Within r²SCAN with HSE06 band edges, a titanium interstitial defect (Ti_i) in B4C (space group Cm, #8) (remark: a lower state may be missing; less sure for a partly filled d or f shell; a charge may not be stable; an unsure finite-size correction; the host's gap may be too narrow) is found to have a transition level ε(4+/3+) measured from the VBM of 0.25 eV and a transition level ε(4+/3+) measured down from the CBM of 3.55 eV.
Rhodium substituting for silicon (Rh_Si) in zinc-blende Si0.5Ge0.5 (ordered alloy, total magnetic moment 0 μB for q = +1 and 1 μB for q = 0) was studied in DFT (r2SCAN) (remark: the same atoms are lower as another defect; this method missed its lab check), where its transition level ε(+/0) measured from the VBM equals 0.36 eV and its transition level ε(+/0) measured down from the CBM equals 0.41 eV.
Within r²SCAN with HSE06 band edges, substitutional chlorine (Cl_C) in C (space group Fd-3m, #227) (remark: a charge may not be stable; the host's gap may be too narrow) is found to have a transition level ε(-/2-) measured from the VBM of 5.25 eV and a transition level ε(-/2-) measured down from the CBM of 0.05 eV.
An iron interstitial defect (Fe_i) in ZnInGaO4 (space group R3m, #160) was studied in hybrid DFT (HSE06) (remark: a lower state may be missing; the guest may have taken a host atom's site; less sure for a partly filled d or f shell; the host's gap may be too narrow; this method missed its lab check), where its transition level ε(3+/2+) measured from the VBM equals 1.94 eV and its transition level ε(3+/2+) measured down from the CBM equals 1.09 eV.
Interstitial O in zinc-blende GaP (space group F-43m) was studied in r²SCAN with HSE06 band edges (remark: a charge may not be stable; a lower state may be missing), where its transition level ε(0/2-) measured from the VBM equals 2.01 eV and its transition level ε(0/2-) measured down from the CBM equals 0.25 eV.
Hafnium substituting for carbon (Hf_C) in 3C-SiC (space group F-43m, #216) was studied in G0W0@r²SCAN + r²SCAN relaxation energies (remark: spin-orbit coupling matters here, and is left out; less sure for a partly filled d or f shell; a charge may not be stable; an unsure finite-size correction; not converged with the cell's size; not checked against measurements), where its transition level ε(4+/3+) measured from the VBM equals 0.05 eV.
Within DD-r²SCAN, copper substituting for yttrium (Cu_Y) in cubic Y2O3 (space group Ia-3, #206) (most favourable atomic arrangement for each defect charge) (remark: its two charges lie on unlike sites or axes; not checked against measurements) is found to have a transition level ε(0/-) measured from the VBM of 2.17 eV, a pressure derivative of the (0/-1) level position above the valence-band maximum of 64 meV/GPa and a pressure coefficient of E_C − ε(0/-1) of -35 meV/GPa.
Within DD-r²SCAN, carbon substituting for silicon (C_Si) in β-Si3N4 (most favourable atomic arrangement for each defect charge) (remark: not checked against measurements) is found to have a transition level ε(+/0) measured from the VBM of 1.01 eV, a pressure derivative of the (+1/0) level position above the valence-band maximum of -40 meV/GPa and a pressure coefficient of E_C − ε(+1/0) of 54 meV/GPa.